[HSE06@PBE] Ga3PO7 (space group R3m), neutral native O interstitial (O_i), periodic cell with 33 atoms: theoretical widest DOS gap near the Fermi level E_F = 4.347 eV, theoretical HOMO-LUMO gap = 4.347 eV
[PBE0@PBE] Sn2PtS6 (space group P-3m1), neutral Pt vacancy, 36-atom cell: theoretical widest DOS gap near the Fermi level E_F = 1.862 eV, theoretical HOMO-LUMO gap = 1.862 eV